Compound, Space group, Case, Method, Remark, Result
tetragonal TeSe, P4/mmm, uniaxial [110] strain of -0.75%, LAK, -, density of states within about 0.2 eV of the Fermi level 0.548 states/eV per atom; mean Fermi velocity 14.14 10⁵ m/s
tetragonal MoAg, P4/nmm, in the unit cell of ZrAg, r2SCAN meta-GGA, -, density of states within about 0.2 eV of the Fermi level 0.894 states/eV per atom; mean Fermi velocity 3.824 10⁵ m/s
trigonal InVC2, P3m1, uniaxial [0001] strain of -2%, DFT (PBEsol), doubtful, density of states within about 0.2 eV of the Fermi level 0.299 states/eV per atom
Mg3Na2P2S, P4/mmm, on the lattice of Mg3Ag2P2S, r2SCAN meta-GGA, -, density of states within about 0.2 eV of the Fermi level 0.192 states/eV per atom
NiAs-type titanium monosulfide, -, "+3% strain along the [11-20] axis, no transverse cell relaxation", LAK, -, "density of states within about 0.2 eV of the Fermi level 0.669 states/eV per atom; energy relative to the unstrained cell 7.081 meV/atom; uniaxial stress, positive in tension 5.182 GPa"
tetragonal La4InSnGe4, P4/m, -, AM05, doubtful, density of states within about 0.2 eV of the Fermi level 0.443 states/eV per atom
tetragonal MnCoNi6, P4/mmm, -, DFT-LDA, -, density of states within about 0.2 eV of the Fermi level 1.313 states/eV per atom; spin polarisation near the Fermi level -57.35 %; largest spin moment on one atom 3.135 μB
rhombohedral InAlNAs, R3m, -, DFT (PBE), doubtful, density of states within about 0.2 eV of the Fermi level 0.264 states/eV per atom; mean Fermi velocity 7.362 10⁵ m/s
tetragonal Ti2MoCo, P4/mmm, -, DFT (PBE), -, density of states within about 0.2 eV of the Fermi level 0.939 states/eV per atom; mean Fermi velocity 2.947 10⁵ m/s; spin polarisation near the Fermi level -5.03 %; largest spin moment on one atom 0.487 μB
monoclinic AlWMo2, P2/m, -, SCAN, -, density of states within about 0.2 eV of the Fermi level 0.633 states/eV per atom; mean Fermi velocity 4.416 10⁵ m/s
rhombohedral NbSSe, R3m, -, PBE+D3(BJ), -, density of states within about 0.2 eV of the Fermi level 0.890 states/eV per atom; mean Fermi velocity 2.304 10⁵ m/s
orthorhombic Ti3MoSi3Ge, Pmm2, biaxially strained by +0.8% in the (100) plane, WC, -, density of states within about 0.2 eV of the Fermi level 0.602 states/eV per atom